crystal & case & method & remark & result \\
\hline
O interstitial at the a-SiO₂/a-InGaZnO₄ interface, structural model 2 & interface 2, 4.0 Å inside the a-InGaZnO₄, the +1 charge state binding to 2 In and 1 Zn, the -2 state to 2 In and 1 Zn & TASK & one site in one model; the glass itself may hold the carrier; the defect moves or rebonds away from this site; not converged with the cell's size; the same calculation in HSE06 missed its lab check & Fermi level above the amorphous InGaZnO₄ VBM at which charge states 0 and -2 have equal formation energy 0.78 eV \\
a Ga vacancy with added H near the interface of amorphous HfO2 on amorphous InGaZnO4 & 1.0 Å into the amorphous InGaZnO4 from interface 1 & TASK & one site in one model; a metastable level in HSE06; the glass itself may hold the carrier; includes a wider rearrangement of the stack; an unsure charge correction; its depth differs with its charge; the same calculation in HSE06 missed its lab check & Fermi level above the amorphous InGaZnO₄ VBM at which charge states +2 and +1 have equal formation energy 0.07 eV \\
carbon substituting for oxygen together with added hydrogen near the amorphous Al₂O₃/amorphous InGaZnO₄ interface & 6.3 angstroms inside the InGaZnO₄ (amorphous) from interface 2 & r2SCAN & one site in one model; one charge is only metastable; the passivant doesn't stay bonded at the defect; includes a wider rearrangement of the stack; an unsure charge correction; the same calculation in HSE06 missed its lab check & Fermi level above the amorphous InGaZnO₄ VBM at which charge states +5 and +4 have equal formation energy 4.69 eV \\